Simulation summary

crystal; symmetry; case; method; remark; surface energy [J/m²]
hexagonal ZnMoN2 (zinc molybdenum nitride); #194; (0001) surface plane; DFT-r2SCAN; may be polar; 2.1
tetragonal Zn2GeTe4 (100); #82; -; r2SCAN+rVV10; -; 0.5
cubic Ni-Ir-Ga compound NiIrGa2 (211); #225; nonmagnetic calculation; r2SCAN+rVV10; -; 1.6
orthorhombic Nb-W-Mo compound NbW3Mo2 (332); #74; -; DFT-r2SCAN; -; 3.4
trigonal NiPd2Te2 (nickel palladium telluride); #150; (10-10) surface plane, nonmagnetic calculation; DFT-r2SCAN; -; 0.7
orthorhombic Fe2CoSi3 (iron cobalt silicide); #65; (151) surface plane; DFT-r2SCAN; -; 1.6
Y3Th2Sn3; P63/mcm; (11-22) surface; DFT-r2SCAN; -; 1.1
MgGeN2; I-42d; (001) surface; DFT-r2SCAN; may be polar; 2.6
monoclinic SnO2 (tin oxide); #14; (20-1) surface plane; r2SCAN+rVV10; -; 1.8
trigonal Pt7AuO15F (10-10); #144; -; DFT-r2SCAN; -; 1.4
monoclinic Li7VAs4 (lithium vanadium arsenide); #15; (001) surface plane; r2SCAN+rVV10; -; 0.7
orthorhombic Ba2ZnP2 (barium zinc phosphide); #72; (110) surface plane; DFT-r2SCAN; -; 0.5
tetragonal CdIn2GeN4 (102); #121; -; DFT-r2SCAN; -; 1.6
rhombohedral ScGeTe3 (0001); #148; -; r2SCAN+rVV10; -; 0.1
monoclinic Ac3FeAl2O9 (actinium iron aluminum oxide); #12; (20-1) surface plane; r2SCAN+U; may be polar; 2.3
monoclinic LiSrBiMoO6 (10-1); #11; -; DFT-r2SCAN; -; 0.4
monoclinic Y-Co-Ga compound Y9Co8Ga7 (10-2); #6; -; DFT-r2SCAN; -; 1.1
GaAl3O6; P21; (12-1) surface; DFT-r2SCAN; -; 1.7
rhombohedral LiAuSc6I12 (lithium gold scandium iodide); #148; (4-3-11) surface plane; r2SCAN+rVV10; -; 0.3
Rh2FeAl; Fm-3m; (331) surface; DFT-r2SCAN; -; 2.3
tetragonal Zr3P (zirconium phosphide); #86; (100) surface plane; DFT-r2SCAN; -; 2.0
orthorhombic LiY2CuSe4 (lithium yttrium copper selenide); #31; (012) surface plane; DFT-r2SCAN; may be polar; 0.5
LaSbTe; P4/nmm; (001) surface; DFT (LDA); -; 0.5
monoclinic La15TcO16Se4S8 (10-1); #6; -; DFT-r2SCAN; may be polar; 0.7